Simulation summary

compound	space group	case	method	result
chalcopyrite copper indium ditelluride	-	-3% uniaxial strain along [100], other dimensions held	SCAN+rVV10	strain energy 7.343 meV atom⁻¹; uniaxial stress (+ tensile, − compressive) -2.156 GPa
NbRuMo2	F-43m	-	mBEEF	density of states within about 0.2 eV of the Fermi energy 0.891 states/eV per atom
ZrGe	Cmcm	-	DFT-r2SCAN	min. optical phonon freq. at Γ (imag. as negative) 103.2 cm⁻¹
BaLaI5	C2/c, No. 15	-	DFT-PBEsol	formation energy per atom -1.86 eV atom⁻¹